{"compound": "4H-silicon carbide", "method": "PBE", "unit-cell edge length a [Å]": 3.094, "unit cell dimension c [Å]": 10.13, "crystal density [g/cm3]": 3.171, "average nearest-neighbor distance [Å]": 1.894, "experiment": "a = 3.073, c = 10.053 Å (4H, 300 K, X-ray diffraction), density = 3.21 g/cm³ (4H)"}
{"compound": "AlGaCu2Se4", "space_group": "I-4", "system": "-1% [001] uniaxial strain", "method": "PBE", "unit-cell edge length a [Å]": 5.686, "unit cell dimension c [Å]": 11.10, "crystal density [g/cm3]": 4.994, "average nearest-neighbor distance [Å]": 2.437, "shortest center-to-vertex distance in the Se coordination polyhedron [Å]": 2.432, "longest Se–neighbour distance in the first coordination sphere [Å]": 2.466}
{"compound": "ZrAl2BaO6", "space_group": "R32", "system": "P = 1.5 GPa", "method": "PBEsol", "unit-cell edge length a [Å]": 5.337, "unit cell dimension c [Å]": 13.08, "crystal density [g/cm3]": 5.845, "average nearest-neighbor distance [Å]": 1.992, "shortest center-to-vertex distance in the Al coordination polyhedron [Å]": 1.867, "longest Al–neighbour distance in the first coordination sphere [Å]": 2.011}
{"compound": "ZnPtCd2", "space_group": "P4/mmm", "method": "PBEsol", "remark": "doubtful", "unit-cell edge length a [Å]": 3.492}